BaPo(110) surface (Fm-3m, No. 225), 10.0-Å-thick slab by r2SCAN+D4+SOC => ionisation energy 3.68 eV
BeCs4P2(11-20) surface (R-3m, No. 166), 9.0-Å-thick slab by r2SCAN => ionisation energy 2.30 eV
HgCd4S2Se3(11-20) surface (R3m, No. 160), 8.5-Å-thick slab by HSE12 => ionisation energy 6.47 eV
In2TeS4 (I4/m), (100) surface, 10.9 Å film by r2SCAN => ionisation energy 6.33 eV
Ba2V2O7 (C2/m), (110) surface, 18.5 Å film by LDA => ionisation energy 5.94 eV
Ga3PAs2(100) surface (C2, No. 5), 11.8-Å-thick slab by HSE06 => ionisation energy 5.47 eV
SnO (P212121), (010) surface, 13.6 Å film by r2SCAN+D3(BJ)-ATM => ionisation energy 5.00 eV; vs experimental value: SnO (P4/nmm): ionisation energy 4.65 eV (film, p-type, measured in air, photoelectron spectroscopy in air)
pyrite-type PbO2(001) surface (Pa-3, No. 205), 8.1-Å-thick slab by PBEsol => ionisation energy 7.46 eV
Mg2Pb2SnS5 (R3m), (11-20) surface, 3.9 Å film by r2SCAN => ionisation energy 5.33 eV
ordered Sn0.5Ge0.5Se2 (C2/c, No. 15), isolated sheet, 1-layer slab by HSE06+D3 => ionisation energy 6.35 eV
Li2KAsBr6(10-10) surface (R-3, No. 148), 7.7-Å-thick slab by HSE03 => ionisation energy 6.92 eV
AlGa4N2P3, slab model of the (11-20) surface, film thickness ~7 Å, plane indexed on the ordered lattice by optB88-vdW => ionisation energy 5.57 eV
In2AgNaTe4(100) surface (I-42m, No. 121), 12.8-Å-thick slab by PBEsol+D3(BJ) => ionisation energy 4.69 eV
Al2NP(010) surface (Cm, No. 8), 5.2-Å-thick slab by r2SCAN => ionisation energy 5.49 eV
Li2CN2(100) surface (I4/mmm, No. 139), 5.5-Å-thick slab by PBE0@PBE => ionisation energy 6.02 eV
CsC2N5(001) surface (C2/c, No. 15), 12.0-Å-thick slab by HSE12 => ionisation energy 7.53 eV
NiLaSb(11-20) surface (P63/mmc, No. 194), 6.5-Å-thick slab by HSE06 (remark: doubtful: this k-mesh is coarse for a metal) => ionisation energy 3.74 eV
VLa2MgO6(11-20) surface (R-3, No. 148), 8.3-Å-thick slab by r2SCAN => ionisation energy 4.06 eV
La2S3(010) surface (C2/m, No. 12), 18.9-Å-thick slab by vdW-DF3-opt1 => ionisation energy 5.16 eV
SiBiTe3, isolated sheet by PBEsol => ionisation energy 5.30 eV
SnAg2Se2Te(010) surface (Cmc21, No. 36), 7.5-Å-thick slab by HSE06 => ionisation energy 5.61 eV
Bi2MgBa2(110) surface (Cmc21, No. 36), 4.8-Å-thick slab by HSEsol => ionisation energy 3.46 eV
AlFeCu2O4(10-10) surface (P-3m1, No. 164), 9.8-Å-thick slab by r2SCAN+rVV10 => ionisation energy 4.99 eV
TiSiO4(001) surface (P21/c, No. 14), 9.5-Å-thick slab by optPBE-vdW => ionisation energy 6.62 eV